DFT results

MoN in P6₃/mmc, neutral molybdenum vacancy (V_Mo) (site 1 of 2), 32-atom cell | LDA | density of states within about 0.4 eV of the Fermi level: 0.408 states/eV per atom